With PW6B95-D3(BJ)//ωB97X-D3(BJ), we obtain for the gas-phase protolysis CoCp(CO)2 + CH3OH → Co(CH3O)(CO)2 + CpH (remark: the same calculation in ωB97M-V missed its lab check on activation energies) a ΔH‡(298 K) relative to separated reactants on the singlet surface of 154.8 kJ mol⁻¹.
With PBE0-D3(BJ), we obtain for the gas-phase reaction SiHMe3 → SiMe2 + CH4 (remark: the same calculation in ωB97M-V missed its lab check) an enthalpy of activation, ΔH‡, at T = 298 K for one step of 304.3 kJ mol⁻¹ and a ΔS^‡ for one step at 298 K, 1 bar of 13 J/(mol K).
With r2SCAN-D4//PBE0-D3(BJ), we obtain for the gas-phase reaction ZrCp2(OiPr)2 → ZrCp2H(OiPr) + Me2CO (remark: not checked against measurements) an enthalpy of activation, ΔH‡, at T = 298 K for one step of 192.7 kJ mol⁻¹.
Calculations on the gas-phase reaction Al(EtCp)(CH3)2 → Al(cyclo[C(CH2CH2)CHCHCHCH])(CH3) + CH4 with ωB97M-V//PBE0-D3(BJ) (remark: this method missed its lab check on main-group barriers) yield a ΔH‡ at 298 K for one step of 212.6 kJ mol⁻¹.